Computed values

| Crystal | Space group | System | experiment | Theory | Remark | Result |
|---|---|---|---|---|---|---|
| (110)-oriented VAgAl2 surface | P4/mmm, #123 | 9.7 Å thick | - | HSE12s | - | computed band gap 0.0 eV |
| PdAs2 | Pa-3 | - | - | WC | - | near-Fermi-level density of states (DOS, window half-width ≈ 0.4 eV) 0.267 states/eV per atom |
| (110)-oriented Mn2Ta2O7 surface | C2/m, #12 | 10.5 Å thick | - | HSE12s | not the ground state | IP 7.5 eV |
| (110)-oriented MgCoAs surface | Pnma, #62 | 6.7 Å thick | - | PBEsol | - | work function Φ 4.1 eV |
| Sn2Ge2S3Se5 | - | sheet | - | PBEsol | doubtful | electron affinity χ 5.6 eV |
| (100)-oriented LuPb2 surface | I4/mmm, #139 | 5.8 Å thick | - | PBEsol | - | surface energy 0.8 J/m2 |
| zinc-blende InN | - | In-site Rh, sublattice concentration 1/16 | undoped InN (zincblende, F-43m): band gap = 0.61 eV (direct) | r2SCAN | - | computed largest eigenvalue gap in the neighborhood of the Fermi level 0.236 eV; computed gap between the highest occupied and lowest unoccupied levels 0.000 eV |
| Pd3In7 | Im-3m, #229 | Pd-site Au, sublattice concentration 1/12 | - | BEEF-vdW | doubtful: it includes the strain energy of another functional's geometry | substitution energy E_sub 0.8 eV |
| (11-20)-oriented ordered BaSe0.5Te0.5 surface | R-3m, #166 | 19.0 Å thick | - | PBEsol | - | IP 4.0 eV |
| ScAsS | P4/nmm | - | - | r2SCAN+D3(BJ)-ATM | - | formation energy per atom -1.6 eV/atom |
| CePd2Al2In6 | C2/m | - | - | rVV10 | - | net spin moment 0.1 μB/atom |
| Y5Ir3 | Cc, #9 | neutral Ir-on-Y antisite defect (6-fold site), 32-site supercell | - | PBEsol | - | near-Fermi-level density of states (DOS, window half-width ≈ 0.4 eV) 0.661 states/eV per atom |